Computed values

Within PBEsol+DMFT, HfV2O4 (I41/amd) is found to have a calculated band gap of 1.64 eV. KNaAu$_2$S$_2$ (Amm2) was studied in HSE06, where its calculated band gap equals 2.84 eV.